Calculated properties

| Compound | Functional | Remark | Result |
|---|---|---|---|
| SiHF adsorbate on Mo3Si(110), Si-terminated | rev-vdW-DF2 | some starts fell apart, so it may be short-lived | shortest bond from adsorbate Si to surface Mo 2.42 Å; shortest bond from adsorbate Si to surface Si 2.44 Å; shortest bond from adsorbate H to surface Mo 1.82 Å; F-Si bond length within the adsorbate 1.61 Å; Si-H bond length within the adsorbate 1.71 Å |
| SiClCH3 adsorbed on Si-terminated Mo5Si3(110) | rev-vdW-DF2 | - | shortest bond from adsorbate Si to surface Mo 2.52 Å; C-H bond length within the adsorbate 1.10 Å; C-Si bond length within the adsorbate 1.88 Å; Si-Cl bond length within the adsorbate 2.12 Å |
| SiH3SiH2 on Mo(111) | rev-vdW-DF2 | some starts fell apart, so it may be short-lived | shortest bond from adsorbate Si to surface Mo 2.50 Å; shortest bond from adsorbate H to surface Mo 1.94 Å; longest Si-H bond length within the adsorbate 1.65 Å; Si-Si bond length within the adsorbate 2.43 Å |